DFT results

1. InP (110) surface, no adsorbates, etch step *PH2 + *PH → *P + PH3(g) (PH3 forming from PH2 and a neighbouring PH; once the site has reacted with 3 HBr), lateral cell area of 1.47 nm²: r2SCAN+rVV10 (remark: the initial surface may have a lower form; the reference surface relaxed to a lower form; the saddle covers only a later part of the step) zero-point correction to the activation barrier -0.10 eV
2. clean (001) surface of silicon with 2×1 periodicity, reaction Si4H10(g) → Si2H5* + Si2H5* (dissociative adsorption; the two halves go to the two atoms of one dimer) at whichever two nearby dimer atoms give the lowest path (bare Si and bare Si), 2.36 nm² slab cell: r2SCAN+rVV10 zero-point correction to the activation barrier (from the adsorbed state) -0.02 eV, zero-point correction to the transition-state energy (relative to the separated reactants) -0.02 eV, zero-point correction to the adsorption energy before reaction 0.01 eV, zero-point correction to the reaction energy (from the separated reactants to the product) 0.04 eV